planar-constrained hexagonal h-AlN with 12.5% of the cations replaced by In and 12.5% by Gd (stress-free, one quasi-random Al36In6Gd6N48 cell) was studied in DFT (PBEsol) (remark: not checked against measurements), where its lattice constant a equals 3.444 Å and its lattice constant c equals 4.429 Å.
Within B3LYP-D4/C-PCM, the third transition state in the aqueous cleavage of the Si-N bond of Si(NH2)2(OH)-NHSiH3 (a cluster model of silicon nitride) by acid hydrolysis with H3O⁺ (2 further explicit waters, etchant at 1 mol/L, associative path; at this point: Si-O forms) is found to have a Si-N distance (bond to the leaving group) of 1.745 Å, a magnitude of the imaginary frequency of 70 cm-1, a Si-O distance (forming bond) of 2.304 Å and an angle between the forming bond and the bond to the leaving group of 179 degrees.
Within ωB97M-V/SMD//B3LYP-D4, the aqueous cleavage of the Si-Si bond of SiH(OSiH3)2-SiH3 (a cluster model of silicon's native oxide) by water (helped by NH3) (3 further explicit waters, etchant at 1 mol/L, associative path) (remark: this method missed its lab check) is found to have an electronic energy of the reactant complex relative to the separated reactants of -31.0 kJ/mol, an electronic energy of the first transition state relative to the separated reactants (Si-O forms and H transfer) of -12.3 kJ/mol, an electronic energy of the first intermediate relative to the separated reactants (adduct) of -48.5 kJ/mol, an electronic energy of the second transition state relative to the separated reactants (Si-Si breaks) of -23.7 kJ/mol, an electronic energy of the second intermediate relative to the separated reactants (with the bond broken and a new group on the center) of -41.8 kJ/mol and an electronic energy of the third transition state relative to the separated reactants (H transfer) of -35.8 kJ/mol.
Tantalum replacing aluminum (Ta_{Al}) in Al8SbAs7 in F-43m (an ordered alloy, on the 16e site with 4 As neighbours at a mean 2.48 Å) was studied in hybrid DFT (HSE06), where its emission width at 300 K (electron capture at charge +1) equals 0.20 eV.
A surface Si atom (bonded to N and 2 Si, and to O of the adsorbate; 1.6 Å below the adsorbate-free surface's top heavy atom) beside reacted HCOOH (inserted into a surface Si-Si bond) on Si(100)-(2×1) slab with one NH2 at the same end of every dimer in a row and one H at the opposite end (coverage 0.85 per nm²) was studied in PBEsol ΔSCF on r2SCAN+rVV10 geometries (remark: other products may be lower), where its core-level Si 2p3/2 binding energy (from the vacuum level of the adsorbate-free surface, calibrated to one measured line) equals 104.59 eV and its core-level Si 2p3/2 binding-energy shift (relative to the substrate's own line) equals 1.21 eV.
An In atom (with a share of the trapped electrons; neighbours O at 2.08, 2.25, 2.36 and 2.49 Å; nearest metal Zn at 2.76 Å; 1.8 Å from the defect) at an O vacancy with one H 4.4 Å away (charge -1; as H on metal; the missing O was bonded to 2 In and 2 Zn; the metals nearest to the vacant site are In at 1.8 Å, In at 2.0 Å, Zn at 2.2 Å, Zn at 3.2 Å and In at 3.5 Å) in a-In-Zn-O (cation ratio In:Zn = 2:1) was studied in LAK on r2SCAN geometries (remark: such values missed their lab check, which had only other elements; a learned potential made the glass; the structure isn't a minimum in HSE06; it may ionize in a larger cell; metals trap two of the electrons, and in HSE06 such forms are almost never as stable as charge +1), where its quadrupole coupling C_Q of ¹¹⁵In equals -260 MHz and its field-gradient asymmetry η equals 0.56.
Within RPBE, diffusion of Mo along the fcc Rh Σ5 (310)[001] symmetric tilt GB (remark: the same calculation in r2SCAN missed its lab check) is found to have an activation energy including any defect formation (along [001]) of 1.45 eV, an activation energy including any defect formation (along [1-30]) of 1.64 eV, an activation energy in the easiest direction minus the bulk's of -2.23 eV and an activation energy in the easiest direction minus the bulk's, plus the segregation energy of -2.41 eV.
Within DFT (LDA), (V + Li)-doped rutile TiO2 (16-f.u. cell, Ti sites substituted with 3 V and 1 Li) (lowest arrangement found, stress-free, space group Cm, the ideal rutile cell's axes a ≤ b, single domain at 0 K and fixed strain) (remark: the same calculation in r2SCAN+rVV10 missed its lab check; functionals disagree on whether it's polar; the cell is polar, so this may be a frozen ferroelectric's response; undoped rutile TiO2 comes out much too soft) is found to have a mean static permittivity of 178, a static permittivity along a of 189, a static permittivity along b of 189 and a static permittivity along c of 156.
the gas-phase reaction Rh2Cl2(PF3)4 → Rh2Cl2(PF3)3 + PF3 was studied in a collision-limit estimate on r2SCAN-D4//PBE0-D3(BJ) with Lindemann falloff (remark: not checked against measurements; the program warned about an electronic state), where its log10 of an upper bound on the rate constant in s⁻¹ (300 °C, in 100 Pa of N2) equals -2.3.
Within DD-RSH-CAM, platinum replacing titanium (Pt_{Ti}) in tetragonal barium titanate (remark: the perfect host is probably unstable at 0 K; spin-orbit coupling matters here, and is left out; less sure for a partly filled d or f shell) is found to have a transition level above valence band (+1/0) of 1.04 eV and a transition level below conduction band (+1/0) of 3.28 eV.
Within PBEsol on r2SCAN+rVV10 geometries, a freestanding (001)-oriented monoclinic ZrO2 (P21/c) thin film with a thickness of 6 cation layers (2×1 cell, bare, doped with 2 Ga for Zr and 1 O vacancy per 54 Å² cell, dopants in the outermost cation layer) (remark: the same calculation in r2SCAN+rVV10 missed its lab check; the doped film is only metastable with the dopants in the middle) is found to have a segregation energy from the film's middle (negative if favorable) of -0.872 eV per Ga.
Within TASK, C on Si's site near the interface of SiO2 on 4H-SiC(11-20) (6.8 Å into the 4H-SiC from interface 1) (remark: one site in one model; shallow levels aren't counted) is found to have a stable charge across the gap of 4H-SiC of 0.00 e.